Computed values

Compound, Space group, Case, Functional, Result
PtHf₆Sb₂, P6̄2m, partner: Mg(0001), r2SCAN+rVV10, adhesion energy per unit area on Mg(0001) calculated with r2SCAN+rVV10 2.27 J/m^2; wetting ratio Wad/2γ with Mg(0001) (r²SCAN+rVV10) 1.60
Tc₂Ti₄O, Fd3̄m, partner: Mg(0001), r2SCAN+rVV10, adhesion energy per unit area on Mg(0001) calculated with r2SCAN+rVV10 3.08 J/m^2
Ta6CN2, P-31c, -, r2SCAN+rVV10, adhesion energy per unit area on Mg(0001) calculated with r2SCAN+rVV10 3.39 J/m^2
Ni₂YSi₂, Pbcm, -, r2SCAN+rVV10, adhesion energy per unit area on Mg(0001) calculated with r2SCAN+rVV10 1.42 J/m^2; interfacial energy γ with the magnesium (0001) surface calculated using r2SCAN+rVV10 0.84 J/m^2; wetting ratio Wad/2γ with Mg(0001) (r²SCAN+rVV10) 1.01
NaNd3Pt8, R3m, -, r2SCAN+rVV10, adhesion energy per unit area on Mg(0001) calculated with r2SCAN+rVV10 2.33 J/m^2; wetting ratio Wad/2γ with Mg(0001) (r²SCAN+rVV10) 1.64